Task: estimate the rev-vdW-DF2 result for ordered PtTiMo0.5W0.5S6 in C2.
Answer: density 5.622 g/cm³, mean distance to the nearest neighbour 2.368 Å, lattice constant a 12.76 Å, lattice constant b 10.27 Å, lattice constant c 5.787 Å and β of the conventional cell 116.3 °

Q: What does GGA-PBEsol give for PdFeCo2 in P4/nmm?
A: The density is 9.848 g/cm³, the mean distance to the nearest neighbour is 2.439 Å, the lattice constant a is 2.778 Å, the lattice constant c is 12.24 Å and the mean distance from the Fe site to its 12 nearest neighbours is 2.521 Å.

Task: estimate the r²SCAN result for SnW3Mn2 in Cmmm.
Answer: density 13.48 g/cm³, mean distance to the nearest neighbour 2.705 Å, lattice constant a 4.305 Å, lattice constant b 10.02 Å, lattice constant c 4.455 Å and mean distance from the Mn site to its 14 nearest neighbours 2.932 Å

Q: What does HSE give for NbCsCl6 in F-43m?
A: The density is 2.445 g/cm³, the mean distance to the nearest neighbour is 2.532 Å, the lattice constant a is 10.60 Å and the mean distance from the Nb site to its 6 nearest neighbours is 2.356 Å.